DFT results

Formula & Case & Method & Remark & Result \\
\hline
ordinary-density a-SiO₂ constructed with a bond-switching algorithm & one Ar atom, bottleneck of one cell, ring = 7 Si + 7 O, d(bottleneck center–nearest atom) = 2.33 Å in the unperturbed host, guest–host d_min = 2.58 Å for Ar···O & r²SCAN+rVV10 & this method missed its lab check on average over such films; the glass is a bond-switching model & gas permeation barrier, taken as the maximum insertion energy along the easiest path through the glass with respect to the free gas 0.86 eV; migration energy Em (deepest site to the peak of the lowest-barrier path across the glass) 1.13 eV; ZPE correction to the permeation barrier 0.03 eV \\
amorphous HfO2 & one N2 molecule, at one cell's bottleneck, in a ring of 5 Hf and 5 O atoms, centred 1.69 Å from the nearest atom of the undisturbed glass, closest contact N to O 2.11 Å & rev-vdW-DF2 on r²SCAN+rVV10 geometries & not checked against measurements; a learned potential made the glass; bonds of the glass change; for the intact gas, which may also react with the glass; a lower path may be missing & gas permeation barrier, taken as the maximum insertion energy along the easiest path through the glass with respect to the free gas 4.69 eV; migration energy Em (deepest site to the peak of the lowest-barrier path across the glass) 2.54 eV \\
Si₂₇C₁₈O₄₅H₅₄ model of porous organosilicate glass (SiCOH) with two methyls for every three silicon atoms & one Ne atom, at the bottleneck of one simulation cell, centered 2.72 Å from the nearest atom of the unperturbed glass, shortest guest–host contact Ne···H 2.74 Å & rev-vdW-DF2 on r²SCAN+rVV10 geometries & not checked against measurements; the glass is a bond-switching model; the top is approximate, as no saddle converged & gas permeation barrier, taken as the maximum insertion energy along the easiest path through the glass with respect to the free gas -0.03 eV; migration energy Em (deepest site to the peak of the lowest-barrier path across the glass) 0.03 eV \\
PSG with a cation fraction P/(P + Si) of 1/9 (model Si₃₂P₄O₇₄) & one CH4 molecule, in the ring of 9 Si, 1 P and 10 O forming one cell's limiting constriction, whose centre lies 2.23 Å from the nearest atom of the undistorted network, shortest contact 2.01 Å for H···O & r²SCAN on r²SCAN+rVV10 geometries & not checked against measurements; the glass is a bond-switching model & gas permeation barrier, taken as the maximum insertion energy along the easiest path through the glass with respect to the free gas 1.50 eV; migration energy Em (deepest site to the peak of the lowest-barrier path across the glass) 1.32 eV \\
hydrogenated a-C containing 36 atom % H (C₉₆H₅₄ supercell) & one Xe atom, passing through the 17-membered carbon ring at one cell's bottleneck, centered 1.47 Å from the nearest atom of the glass before gas insertion, closest approach Xe to H 2.27 Å & PBE0-D3(BJ) on r²SCAN+rVV10 geometries & not checked against measurements; the glass is a bond-switching model & gas permeation barrier, taken as the maximum insertion energy along the easiest path through the glass with respect to the free gas 4.40 eV; migration energy Em (deepest site to the peak of the lowest-barrier path across the glass) 3.96 eV \\
amorphous SiO₂ with one OH group per six Si atoms (Si₃₆O₇₅H₆ model) & one Ne atom & rev-vdW-DF2 on r²SCAN+rVV10 geometries & not checked against measurements; the glass is a bond-switching model; in some cells the top is approximate, as no saddle converged & median permeation activation energy EP (5 cells, maximum along the most favorable pathway through the glass, measured from the free gas) 0.48 eV; median diffusion barrier over 5 cells (highest point on the lowest-barrier path through the glass, relative to the lowest-energy site) 0.59 eV \\
amorphous hydrogenated silicon with 10 at.% hydrogen content (simulated as H₁₂Si₁₀₈) & one Ne atom, limiting constriction of one cell, ring size 8 (all Si), centered 2.29 Å from the closest atom of the pristine network, d_min(Ne–Si) = 2.47 Å & rev-vdW-DF2 on r²SCAN+rVV10 geometries & not checked against measurements; a learned potential made the glass & gas permeation barrier, taken as the maximum insertion energy along the easiest path through the glass with respect to the free gas 2.09 eV; migration energy Em (deepest site to the peak of the lowest-barrier path across the glass) 1.86 eV \\
methyl-terminated OSG (SiCOH) with Me/Si = 1.0 (Si₂₂C₂₂O₃₃H₆₆ cell) & one H2O molecule, bottleneck of one cell, d(center–nearest atom) = 1.65 Å in the unperturbed host, guest–host d_min = 2.07 Å for H···H & PBE0-D3(BJ) on r²SCAN+rVV10 geometries & not checked against measurements; the glass is a bond-switching model; a lower path may be missing & gas permeation barrier, taken as the maximum insertion energy along the easiest path through the glass with respect to the free gas -0.08 eV; migration energy Em (deepest site to the peak of the lowest-barrier path across the glass) 0.43 eV \\